Simulation summary

Task: estimate the PBEsol+D3 result for InAs7O12 in P1, No. 1 (remark: doubtful).
Answer: me* 1.54 m_0

Task: estimate the r2SCAN+D3(BJ) result for RuO4 in C2/c, No. 15 (+2% (001) biaxial strain, out-of-plane dimension fixed).
Answer: me* 2.36 m_0